Simulation summary

| Compound | System | Theory | Remark | Reactive adsorption energy relative to the gas-phase molecule (negative = exothermic) [eV] |
|---|---|---|---|---|
| CO2 adsorbed on amorphous HfO2 with 6.7 OH per nm² | coverage 0.84 per nm², reacted: CHO3 (with OH from the surface, on Hf) | r²SCAN+rVV10 | not checked against measurements; one small patch, and a learned potential made the glass; other products may be lower | -0.62 |
| COS on unpassivated, bare Ir(111) | coverage 0.98 per nm², reacted: split into CO (on Ir) and S (on Ir), 1 S-C bond opened | rev-vdW-DF2 | the same calculation in r2SCAN+rVV10 missed its lab check; other products may be lower | -3.74 |
| InCl₃ on a clean germanium (100) surface, p(2×2) reconstruction with asymmetric (buckled) dimers | coverage 0.78 per nm², reacted: split into In (unbound) and 3 × Cl (on Ge), 3 In-Cl bonds opened | RPBE-D3//r²SCAN+rVV10 | the same calculation in r2SCAN+rVV10 missed its lab check; counts from the monomer, though the vapour can be largely dimers; other products may be lower | -2.83 |
| acetone adsorbed on amorphous SiO2 with 4.1 F per nm² | coverage 0.69 per nm², reacted: its O on 1 Si, 1 of its C on 1 O, inserted into a surface bond, and in the surface 1 Si-O bond opened | HSE06-D3//r²SCAN+rVV10 | not checked against measurements; one small patch, and a learned potential made the glass; the surface is metastable, as it has a lower form; other products may be lower | -1.06 |
| 3-hexyne adsorbed on Si(100)-(2×1), with one H on each dimer atom | coverage 0.85 per nm², reacted: 2 of its C on 1 Si, inserted into a surface bond, and in the surface 1 Si-Si bond opened | HSE06-D3//r²SCAN+rVV10 | not checked against measurements; other products may be lower | -1.97 |
| SiMe2(NMe2)2 adsorbed on bare α-MoO3(010) | coverage 0.77 per nm², reacted: split into SiC5H15N2 (on Mo and O) and CH3O (with O from the surface, unbound), 1 Si-C bond opened | r²SCAN+rVV10 | not checked against measurements; other products may be lower | -1.30 |
| NF₃ adsorbed on the hydrogen-terminated Si₀.₅Ge₀.₅(100) surface with a (2×1) dimer reconstruction and a single H on each dimer atom | coverage 0.82 per nm², reacted: split into NF2 (on Ge) and F (on Si), 1 F-N bond opened | ωB97M-V//r²SCAN+rVV10 | not checked against measurements; one random arrangement of the alloy; other products may be lower | -3.04 |
| SiH₂I₂ on hydroxylated bixbyite Y₂O₃(111) with 3.1 bridging OH per nm² | coverage 0.52 per nm², reacted: split into SiH2 (on O) and 2 × I (on Y), 2 I-Si bonds opened | ωB97M-V//r²SCAN+rVV10 | not checked against measurements; other products may be lower | -5.24 |